First-principles data

TM gives Cu1 Mg1 Rb1 Te2 (space group I-4m2) a formation energy from the elements of -0.72 eV per atom.
BEEF-vdW predicts that Mo4Ru5Al (space group P4/mmm) has a formation energy from the elements of -0.09 eV per atom.
LDA gives Al7 Co1 Cu6 (space group P2/m) (remark: doubtful: it includes the strain energy of another functional's geometry) a formation energy from the elements of -0.27 eV per atom.
LAK gives MoIr3Pt4 (space group I4/mmm) a formation energy from the elements of -0.04 eV per atom.
MACE-MPA-0 (machine-learned potential) predicts that Pb4 S3 Se3 Sn2 (space group Cm) has a formation energy from the elements of -0.51 eV per atom.
LAK predicts that MgSc3Se (space group Cmmm) (remark: doubtful: it includes the strain energy of another functional's geometry) has a formation energy from the elements of -0.44 eV per atom.
AM05 gives Hg2 Pb2 S5 Sn1 (space group R3m) (remark: doubtful: it includes the strain energy of another functional's geometry) a formation energy from the elements of -0.37 eV per atom.
rev-vdW-DF2 gives As4 O7 Te1 (space group P-1) a formation energy from the elements of -1.01 eV per atom.
r²SCAN predicts that Hf3 Ru4 Zr1 (space group C2/m) has a formation energy from the elements of -0.83 eV per atom.
GGA-PBEsol gives calcium tellurite (space group P2_1/c) a formation energy from the elements of -2.03 eV per atom. In experiments on CaTeO3 (phase not stated), the formation enthalpy is -1123 kJ/mol.
WC gives Cr1 Hf1 Pt6 (space group P4/mmm) (remark: doubtful: it includes the strain energy of another functional's geometry) a formation energy from the elements of -0.65 eV per atom.
PET-MAD-S 1.6 (machine-learned potential) predicts that Ga5Sb3Se3 (space group Pmm2) has a formation energy from the elements of -0.41 eV per atom.
SOGGA11 predicts that S8 Ta1 Ti1 V1 Zr1 (space group P2/m) (remark: doubtful: it includes the strain energy of another functional's geometry) has a formation energy from the elements of -1.12 eV per atom.
r²SCAN gives Al4 Cu1 Ru2 (space group R-3m) a formation energy from the elements of -0.54 eV per atom.
MS-B86bl predicts that Ni1 V1 (space group Pm-3m) (remark: doubtful: it includes the strain energy of another functional's geometry) has a formation energy from the elements of -0.06 eV per atom.
SevenNet-l3i5 (machine-learned potential) gives Cu9Se8 (space group Fm-3m) a formation energy from the elements of -0.11 eV per atom.